ZnPd4Sr2As3 in P-4m2 | r²SCAN | lightness in the CIE L*a*b* color space: 78 | a* (CIELAB colour): -2 | CIELAB b* (+ yellow, − blue): 18 | colour coordinate C* (CIELAB): 18